DFT results

Task: estimate the G0W0@r2SCAN (with r2SCAN's spin-orbit coupling added) result for Tl2ThTe3 (C2/m).
Answer: computed minimum direct band gap (G0W0+SOC) 2.67 eV and smallest vertical gap minus band gap by single-shot GW including spin-orbit effects 0.58 eV

Task: estimate the the study of adsorption in HSE06+D4 (starting from r2SCAN's structures) result for the (110) surface of Pb2WO5 (C2/m).
Answer: adsorption energy E_ads of CO calculated using HSE06 with the D4 dispersion correction -0.26 eV, adsorption energy E_ads of H2O calculated using HSE06 with the D4 dispersion correction -0.62 eV and ΔEad(CO) − ΔEad(H2O) from D4-corrected HSE06 0.36 eV

Q: What does HSE06, as a correction to r2SCAN give for a (10-1) slab of α-SrGeO3?
A: The electron affinity (EA) from the HSE06 hybrid functional is 2.81 eV and the ionization potential from the HSE06 hybrid functional is 8.10 eV.

Q: What does r²SCAN give for Sc2Ru3Si4 (C2/c)?
A: The enthalpy of formation is -0.93 eV per atom.

Task: estimate the r2SCAN+rVV10 result for LiSrBS3 (Pnma).
Answer: density 2.80 g cm⁻³, decomposition energy ΔEd (compound minus competing phases) -6 meV atom⁻¹ and cohesive energy 4.64 eV per atom

Q: What does HSE06 give for SmIO5 (C2/c) (remark: 4f levels left out)?
A: The computed min. direct gap is 3.41 eV and the bandgap calculated with spin–orbit coupling (SOC) is 3.21 eV.

Task: estimate the r2SCAN+rVV10 result for Ca3As4 (Fdd2).
Answer: density 4.09 g cm⁻³, decomposition energy ΔEd (compound minus competing phases) 3 meV atom⁻¹ and cohesive energy 3.82 eV per atom

Task: estimate the r²SCAN result for LaPdGa6 (P4/mmm).
Answer: net magnetic moment μ 0.00 μB/atom